Computed values

orthorhombic Sc3P2 (Pnma), (001) face, top layer half a layer of P, then Sc, Sc, P, Sc, Sc, P, Sc, Sc and 2 P by r²SCAN -> isotropic part of the surface stress tensor (positive for tension) 0.6 N/m
orthorhombic BaSrSn (Pnma), (100) face, top layer Ba, then Sr by r²SCAN -> surface formation energy 0.5 J/m^2
4H-silicon carbide (P63mc), Ca substituting for Si, under growth conditions most conducive to the defect, on the 2a site at (0, 0, 0) by r2SCAN with HSE06 band edges -> defect formation energy with EF halfway between the VBM and CBM 5.62 eV
orthorhombic arsenic pentoxide (P212121), Si substituting for As, Wyckoff position 4a (0.12, 0.03, 0.28) by r2SCAN with HSE06 band edges (remark: further charges may be stable) -> no. of unpaired e⁻ (charge 0) 1, no. of unpaired e⁻ (charge -1) 0.00
trigonal MgSiTeO6 (P-31c), (10-10) face, top layer SiO2 (out of SiTeO2), then 2 O, Te (out of SiTeO2) and 2 O, from the bulk band edges by HSE -> electron affinity (EA) 2.2 eV
monoclinic HZO (Pc), O-Si pair (O_{i}–Si_{Hf}), chemically ordered alloy by HSE (remark: some electrons of Si_Hf–O_i(-4) may be the host's own; Si_Hf–O_i(-4) may not be converged) -> metastable transition level (3-/4-) above Ev 4.94 eV, metastable transition level (3-/4-) below Ec 0.64 eV
monoclinic C9H10AgNO2 (P21), (011) face, top layer half a layer of H, then H, from the bulk band edges by HSE -> electron affinity (EA) 1.0 eV
triclinic Ce3CI5 (P-1), (011) face, top layer I, then I, I, Ce, Ce and CeI, from the bulk band edges by r²SCAN -> electron affinity (EA) 3.9 eV
Rb2K2OI2 (I4/mmm), I vacancy by r2SCAN+rVV10 with HSE06 band edges -> ZPL of the conduction-band-to-defect transition (initial charge state +1) 1.35 eV, reorganisation energy λ for electron capture by a centre of charge +1 0.50 eV, mean energy of the phonons coupled to electron capture by a center of charge +1 23 meV, HR factor S, lower limit (e⁻ capture, charge state +1) 21.4, configuration-coordinate crossing-point barrier for electron capture by the +1 charge state 0.36 eV, PL peak position for radiative electron capture by the +1 charge state 0.85 eV
orthorhombic HfTi2Mn (Immm), (011) face, top layer Ti, then Mn and, on the other side, top layer Hf, then Ti by r²SCAN -> γ_avg 2.35 J/m^2, average isotropic surface stress (positive = tensile) 2.1 N/m
orthorhombic Nb2CoSi2 (Immm), (112) face, top layer Si, then Nb by r²SCAN -> surface formation energy 2.4 J/m^2
orthorhombic Rh5Ge3 (Pbam), (110) face, top layer Ge, then Rh and, on the other side, top layer 2 Rh, then 2 Ge by r²SCAN -> γ_avg 1.68 J/m^2, average isotropic surface stress (positive = tensile) 3.5 N/m